Within HSE06, KRuO3 (R-3) is found to have a calculated direct band gap of 2.20 eV.
Experiment gives BaO (Fm-3m) a band gap of 4.0 eV (rocksalt). Within DD-r²SCANH with spin-orbit coupling, rock-salt BaO (Fm-3m) is found to have a calculated band gap Eg of 4.29 eV.
SrHf2O5 (Cmmm) was studied in r²SCAN, where its volume equals 13.7 Å³/atom.
Ba2La2NbAs5 (P21/m) was studied in r²SCAN, where its volumetric mass density equals 5.21 g/cc, its E_hull (compound itself excluded from the hull) equals 233 meV atom⁻¹, its crystal binding energy relative to isolated atoms equals 4.45 eV/atom and its density of states at the Fermi level equals 0.09 per eV per atom.